Calculations on triclinic C26H22N4O10Zn2 in P-1, no. 2 with r2SCAN+rVV10 yield a me* at 4° from [110] of 5.2 m₀, a conduction-band effective mass at 12° from the normal to the (001) plane of 22 m₀ and a me* at 11° from [1−10] of 23 m₀.

Calculations on Ti4IrZn in C2/m with r²SCAN yield a Ti 3d PDOS at EF (states/eV/Ti atom) of 0.74, an Ir 5d PDOS at EF (states/eV/Ir atom) of 0.27 and a Zn 3d PDOS at EF (states/eV/Zn atom) of 0.022.

With r2SCAN+rVV10, we obtain for Rb2ZrBr4F2 in C2/m an occupation n_2p per F atom of 5.6 and a centroid of the occupied F 2p PDOS (E_VBM = 0) of -3.77 eV.

Calculations on orthorhombic La3InGa in Fmmm, no. 69 with r²SCAN yield a distance between nearest indium atoms of 2.87 Å and a shortest La–Ga distance of 3.20 Å.